Simulation summary

Formula  System  Method  Remark  Mean harmonic wavenumber weighted by IR intensity [cm^-1]
OH-terminated α-cristobalite SiO2(101) with 4.9 single Si-OH groups per nm²  band of the antisymmetric deformation of CH3 bonded to Si (6 modes per cell) at the reacting site before the step O-SiMe3* + Si2Cl6 → O-Si(SiCl3)Cl2* + SiMe3Cl (earlier: SiMe3(NMe2) binds at O-H and loses NMe2 as HNMe2; SiCl3 = trichlorosilyl), 1.6 nm² cell  GGA-PBEsol  such values missed their lab check in r2SCAN+rVV10  1388